Computed values

- reaction SiH4* → SiH3* + H* on Si-terminated tetragonal MoSi2(112) precovered with 3.6 (Cp) per nm², 1.65 nm² cell: rev-vdW-DF2 (remark: not checked against measurements; the layer rearranges into a higher form than its reference, and a lower one may exist; the search may have missed a lower arrangement of the layer) reaction energy (each species adsorbed separately) -0.24 eV